SevenNet-l3i5 (machine-learned potential) predicts that W3Fe [Cmmm, no. 65] (remark: doubtful: it relaxed to a cell whose proportions differ from the given one's by over 8%; without LO-TO splitting) has a highest optical phonon frequency at Γ of 245 cm-1.
r²SCAN predicts that CdSc3N [Pm-3m] (on the lattice of MgSc3N) (remark: without LO-TO splitting) has a highest optical phonon frequency at Γ of 403 cm-1.
GGA-PBEsol predicts that Mg2PbS3 [P-3m1] (remark: without LO-TO splitting) has a highest optical phonon frequency at Γ of 343 cm-1.
HSE06 predicts that LaAlO3 [Imma, no. 74] (at the lattice parameters of YAlO3) (remark: without LO-TO splitting) has a highest optical phonon frequency at Γ of 860 cm-1.
PET-OMat-S (machine-learned potential) predicts that Hg3S2Te [I-4m2, no. 119] (remark: without LO-TO splitting) has a highest optical phonon frequency at Γ of 227 cm-1.
GGA-PBEsol gives SrScPt2Ga2 [P-3m1, no. 164] (remark: without LO-TO splitting) a highest optical phonon frequency at Γ of 235 cm-1.
GGA-PBEsol predicts that CaSnN2 [I-42d, no. 122] (remark: without LO-TO splitting) has a highest optical phonon frequency at Γ of 646 cm-1.
GGA-PBEsol predicts that LuBrI2 [P2_1/m, no. 11] (at the lattice parameters of LaBrI2) (remark: without LO-TO splitting) has a highest optical phonon frequency at Γ of 132 cm-1.
r²SCAN gives Pt2AuZn3 [P4/mmm] (remark: without LO-TO splitting) a highest optical phonon frequency at Γ of 208 cm-1.
PET-OMAD-S+D3(BJ) (machine-learned potential) predicts that KAlTe2 [I-42d, no. 122] (remark: doubtful: it relaxed to a cell whose proportions differ from the given one's by over 8%; without LO-TO splitting) has a highest optical phonon frequency at Γ of 346 cm-1.
PET-MAD-S 1.6 (machine-learned potential) predicts that CdGaSbTe [R3m, no. 160] (remark: without LO-TO splitting) has a highest optical phonon frequency at Γ of 202 cm-1.
SevenNet-0 (machine-learned potential) gives TaPb2CGe2 [I-4m2, no. 119] (remark: without LO-TO splitting) a highest optical phonon frequency at Γ of 454 cm-1.
r²SCAN gives VRu2Zn [P4/mmm, no. 123] (12 GPa) (remark: without LO-TO splitting) a highest optical phonon frequency at Γ of 292 cm-1.
r²SCAN predicts that Hg3CdSe2Te2 [R3m, no. 160] (remark: without LO-TO splitting) has a highest optical phonon frequency at Γ of 165 cm-1.
GGA-PBEsol gives VIrCo [P6_3/mmc, no. 194] (under biaxial strain of +1.5% in the (0001) plane) (remark: without LO-TO splitting) a highest optical phonon frequency at Γ of 284 cm-1.
GGA-PBEsol gives ordered Hf0.75Ti0.25O2 [C2/m, no. 12] (ε_biax = -2.4% in the (001) plane, all other strains zero) (remark: without LO-TO splitting) a highest optical phonon frequency at Γ of 840 cm-1.
SG4 gives CaLa2ZrO6 [R-3, no. 148] (remark: without LO-TO splitting) a highest optical phonon frequency at Γ of 662 cm-1.
GGA-PBEsol predicts that tetragonal rutile VO2 (ε_biax = +1.5% in the (110) plane, all other strains zero) (remark: without LO-TO splitting) has a highest optical phonon frequency at Γ of 663 cm-1. Experimentally, unstrained VO2 (low-temperature phase, P21/c) has a highest zone-centre phonon of 710 cm⁻¹ (infrared-active, E perpendicular to a_m, infrared spectroscopy).
PET-OMAD-S (machine-learned potential) predicts that Ti3N4 [R-3m, no. 166] (remark: without LO-TO splitting) has a highest optical phonon frequency at Γ of 712 cm-1.
r²SCAN predicts that In3SbTe2 [Immm, no. 71] (2 GPa) (remark: without LO-TO splitting) has a highest optical phonon frequency at Γ of 137 cm-1.
r²SCAN gives LiAgAl2Se4 [I-42m, no. 121] ([110]–[001] shear strain: +5.4%) (remark: without LO-TO splitting) a highest optical phonon frequency at Γ of 410 cm-1.
optB88-vdW predicts that Sr2CAs2ClBr [Cm, no. 8] (remark: without LO-TO splitting) has a highest optical phonon frequency at Γ of 1048 cm-1.
rVV10 gives GeIBr2 [C2/m, no. 12] (2 GPa) (remark: without LO-TO splitting) a highest optical phonon frequency at Γ of 299 cm-1.
GGA-PBEsol gives Cu2CaSiS4 [I-42m, no. 121] (remark: without LO-TO splitting) a highest optical phonon frequency at Γ of 511 cm-1.
MACE-MPA-0 (machine-learned potential) gives BaLaTe2 [R-3m] (remark: without LO-TO splitting) a highest optical phonon frequency at Γ of 116 cm-1.
rVV10 predicts that IBrCl2 [P-1, no. 2] (2 GPa) (remark: without LO-TO splitting) has a highest optical phonon frequency at Γ of 287 cm-1.
HSE06 predicts that Ni5SiAs [P4/mmm] (remark: without LO-TO splitting) has a highest optical phonon frequency at Γ of 326 cm-1.
GGA-PBEsol predicts that Ca2HgPb [Fm-3m, no. 225] (at the lattice parameters of Ca2HgGe) (remark: without LO-TO splitting) has a highest optical phonon frequency at Γ of 200 cm-1.
HSE06 gives YScCu2 [P4/mmm, no. 123] (remark: without LO-TO splitting) a highest optical phonon frequency at Γ of 208 cm-1.
r²SCAN predicts that Y2ScInN4 [P4/mmm, no. 123] (under biaxial strain of +3% in the (001) plane) (remark: without LO-TO splitting) has a highest optical phonon frequency at Γ of 520 cm-1.
SG4 gives Cu2InBSe4 [I-4, no. 82] (remark: without LO-TO splitting) a highest optical phonon frequency at Γ of 538 cm-1.
Stillinger-Weber (force field) predicts that Cd4S2SeTe [R3m] (+0.75% uniaxial strain along [1-100]) (remark: without LO-TO splitting) has a highest optical phonon frequency at Γ of 360 cm-1.